According to HSE, Ti2Ru4Ni2B [I4/mmm] has an enthalpy of formation of -0.48 eV/atom.
At the r²SCAN level, AlPd<sub>5</sub> [P4/mmm] shows an enthalpy of formation of -0.40 eV/atom.
At the LDA level, Ga<sub>5</sub>InZn<sub>2</sub>Sr<sub>2</sub> [C2] (remark: doubtful: it includes the strain energy of another functional's geometry) shows an enthalpy of formation of -0.41 eV/atom.
At the GGA-PBEsol level, ordered Al<sub>0.25</sub>In<sub>0.75</sub>S [C2/m] (Cm order with 0% unlike pairs) shows an enthalpy of formation of -0.59 eV/atom.
According to LDA, CrTi<sub>2</sub>N<sub>3</sub> [I4/mmm] has an enthalpy of formation of -1.66 eV/atom.
At the MACE-MPA-0 (machine-learned potential) level, NiPtIr<sub>2</sub> [Pmm2] shows an enthalpy of formation of 0.00 eV/atom.
According to rev-vdW-DF2, SnHfSe<sub>2</sub>Te<sub>2</sub> [Pm] has an enthalpy of formation of -0.62 eV/atom.
At the HSE level, Pt<sub>2</sub>Re<sub>2</sub>Se<sub>5</sub>Te<sub>3</sub> [P3m1] (remark: doubtful: it includes the strain energy of another functional's geometry) shows an enthalpy of formation of -0.16 eV/atom.
According to GGA-PBEsol, ordered Sn<sub>0.5</sub>Si<sub>0.5</sub>C [Pmm2] has an enthalpy of formation of 0.70 eV/atom.
Measurements on PtTe2 (P-3m1) find a formation enthalpy of -0.202 eV/atom (298 K). At the rev-vdW-DF2 level, PtTe<sub>2</sub> [Pa-3] shows an enthalpy of formation of -0.24 eV/atom.
According to AM05, SnNiIr<sub>2</sub> [P4/mmm] has an enthalpy of formation of -0.04 eV/atom.
At the r2SCAN-L level, AuAg<sub>2</sub>RbS<sub>2</sub> [C2/c] (remark: doubtful: it includes the strain energy of another functional's geometry) shows an enthalpy of formation of -0.51 eV/atom.